Crystal; Symmetry; Case; Functional; Remark; Result
Ge4SeS3; P-1; S on Ge's site, site 2i at 0.24 0.86 0.37, in the growth that favours it most; r2SCAN+rVV10 with HSE06 band edges; -; "defect formation energy at the valence band maximum (q = +2) 2.38 eV; defect formation energy at the valence band maximum (q = +1) 2.38 eV; defect formation energy at the valence band maximum (q = 0) 2.13 eV; defect formation energy at the valence band maximum (q = -1) 3.03 eV; defect formation energy at the valence band maximum (q = -2) 3.42 eV"
ZnAlPSe; #160; Hᵢ center, at the allowed chemical potentials that minimize its formation energy; r2SCAN with HSE06 band edges; -; "defect formation energy at the valence band maximum (q = +1) 0.83 eV; defect formation energy at the valence band maximum (q = -1) 3.78 eV"
Ca2SnSe3; P-3m1; (0001) surface, ending in half a plane of Sn over Se, from the bulk band edges; r2SCAN+rVV10; -; VBM depth below vacuum 4.4 eV
NaLi₃(NH₂)₄(001) surface; #82; top layer half a layer of Na, then 2 H, from the bulk band edges; r²SCAN; -; conduction band minimum below the vacuum level 1.0 eV
Sr₂CoWO₆ (strontium cobalt tungstate); #2; -; r2SCAN+U; -; "shortest W–O bond length 1.92 Å; shortest Co–O bond length 2.08 Å; shortest Sr–O bond length 2.52 Å"
Sr₂CuO₂Br; #166; Cu(Sr) center, at the allowed chemical potentials that minimize its formation energy; r2SCAN with HSE06 band edges; -; formation energy with the Fermi level at midgap 1.08 eV
LaAg₂InF₈(101̄) surface; #10; top layer 2 F, then 2 F and LaAg₂In, from the bulk band edges; r²SCAN; -; conduction band minimum below the vacuum level 4.9 eV
Ga₄SnSb₂Se; #121; Mn(Ga) center; r2SCAN+rVV10 with HSE06 band edges; further charges may be stable; "acceptor ionization energy (0/−) 0.10 eV; acceptor level (0/−) below Ec 0.57 eV"
Nb2Se9; P-1; -; r2SCAN+rVV10; -; "E_hull 0.0 meV per atom; cohesion energy 4.03 eV atom⁻¹; density 5.21 g/cm3"
In₂AlN₃; #36; N(In) center, in equilibrium with the host's decomposition products; r2SCAN with HSE06 band edges; -; formation energy with the Fermi level at midgap 6.74 eV
In2S3; Cc; (010) surface, ending in InS2 over InS, from the bulk band edges; HSE06; -; VBM depth below vacuum 6.4 eV
cubic yttrium(III) oxide; #206; Hᵢ–N(O) pair; r²SCAN; "the host may rearrange around N_O–H_i(+5); N_O–H_i(+5) may not be converged"; binding energy of the complex (N(O)•••• + Hᵢ• -> (N(O)–Hᵢ)•••••, positive = bound) -1.10 eV
GaₓCu₁₋ₓN (x = 0.75); #186; random solid solution; r²SCAN; -; "mean absolute spin magnetic moment within Cu atomic spheres 0.56 μ_B; mean absolute spin magnetic moment within N atomic spheres 0.15 μ_B"
Ca9Ge3N2; P-3m1; (10-11) surface, ending in Ca3Ge3 over Ca6N2; r²SCAN; -; E_vac − EF 3.0 eV
YVₓAs₁₋ₓO₄ (x = 0.5); #141; random solid solution; HSE06; -; calculated energy band gap 5.0 eV
Zr2Ni2Sn; P4/mbm; (110) surface, ending in half a plane of Sn over Zr; r²SCAN; -; E_vac − EF 4.2 eV